At the LAK ΔSCF on r²SCAN geometries level, a W atom (bonded to 1 O at 2.02 Å and 10 W at 2.67 to 3.21 Å; bonded to the added O; 4.4 Å into the electrode from the electrode's other outer plane) at interstitial O (3.6 Å into the electrode from the electrode's outer plane) in a stack of a-SiO2 between two W(110) contacts (1.8 extra O/nm²) (remark: atoms' shifts narrowly missed their lab check; one small model of the interface; the stack has a lower, rebuilt form) shows a W 4f7/2 BE (vs. EF, calibrated to one measured line) of 31.39 eV and a W 4f BE shift vs. the mean BE inside the defect-free electrode of 0.22 eV. According to RPBE ΔSCF on r²SCAN+rVV10 geometries, a surface W atom (bonded to 10 W, and to C and O of the adsorbate; 0.1 Å above the adsorbate-free surface's top heavy atom; one of 4 alike) beside the adsorbed product of the step Ru(dmbd)(CO)3 → Ru(dmbd)(CO)2* + CO* (dmbd = 2,3-dimethylbutadiene) on bare W(110) (coverage 0.88 per nm²) (remark: its lab check passed, but had no case like this; the product may have lower forms) has a W 4f7/2 binding energy (referenced to the Fermi level, calibrated to one measured line) of 31.38 eV and a W 4f7/2 binding energy shift relative to the substrate peak of -0.01 eV.